Calculated properties

Within rev-vdW-DF2//r2SCAN+rVV10, CF$_{2}$ adsorbed on the bare a-HfO$_{2}$ surface (a = amorphous) (coverage 0.84 per nm², reacted: split into CF (on Hf and O) and F (on Hf), 1 C-F bond opened) (remark: not checked against measurements; one small patch, and a learned potential made the glass; other products may be lower) is found to have an E$_{ads}$ for reactive adsorption from the gas phase (negative if exothermic) of -3.70 eV.
SiMe3Cl adsorbed on bare tetragonal SrTiO3(001), TiO2-ended (coverage 0.83 per nm², reacted: split into SiC3H9 (on O and Ti) and Cl (on Ti), 1 Si-Cl bond opened) was studied in ωB97M-V//r2SCAN+rVV10 (remark: not checked against measurements; the real surface's reconstruction is left out; other products may be lower), where its E$_{ads}$ for reactive adsorption from the gas phase (negative if exothermic) equals -2.18 eV.
Within r2SCAN+rVV10, F$_{2}$ on the (101) face of fluorinated anatase TiO$_{2}$ with 5.2 terminal F and 5.2 bridging F per nm² (coverage 0.86 per nm², reacted: split into 2 × F (on Ti), 1 F-F bond opened) (remark: not checked against measurements; other products may be lower) is found to have an E$_{ads}$ for reactive adsorption from the gas phase (negative if exothermic) of -0.24 eV.
Within RPBE-D3//r2SCAN+rVV10, O$_{2}$ on β-Si$_{3}$N$_{4}$(0001) with 6.0 Si-H and 6.0 NH per nm² (coverage 0.67 per nm², reacted: O2H (with H from the surface, on Si)) (remark: not checked against measurements; other products may be lower) is found to have an E$_{ads}$ for reactive adsorption from the gas phase (negative if exothermic) of -2.13 eV.
Within vdW-DF2, O$_{3}$ adsorbed on Cu(100) with 0.5 ML Cl in fourfold hollow sites, c(2×2) (coverage 0.99 per nm², reacted: split into O2 (unbound) and O (on Cu), 1 O-O bond opened) (remark: not checked against measurements; other products may be lower) is found to have an E$_{ads}$ for reactive adsorption from the gas phase (negative if exothermic) of -1.80 eV.
Within r2SCAN+rVV10, SiMe3Cl adsorbed on bare monoclinic ZrO2(001) (coverage 0.93 per nm², reacted: split into SiC3H9 (on O) and Cl (on Zr), 1 Si-Cl bond opened) (remark: not checked against measurements; the surface is metastable, as it has a lower form; other products may be lower) is found to have an E$_{ads}$ for reactive adsorption from the gas phase (negative if exothermic) of -2.99 eV.